Compound; Space group; Theory; Remark; Magnetization M [μB/atom]
MgB2F8; P-3m1; r²SCAN; -; 0.00
MgGe3Te4; Cm; r2SCAN+rVV10; -; 0.00
Ta5Ti3Ca6N14; P-3m1; r²SCAN; -; 0.00
PdMg2Ca; Cmcm; r²SCAN; -; 0.00
TaSnInO6; P321; r²SCAN; -; 0.00
SnGa2ZnN4; Pc; HSE; -; 0.00
Ge2V2O7; C2/c; r2SCAN+U; -; 0.00
MnBa2O3; C2/c; r2SCAN+U; -; 0.00
Os3PaB; Pm-3m; r2SCAN+rVV10; -; 0.00
CuErO2; P6_3/mmc; r2SCAN+U; 4f moments left out; 0.00
Na3GaF6; Ia-3; HSE; -; 0.00
GaMg4LiSi; P4/mmm; r²SCAN; -; 0.00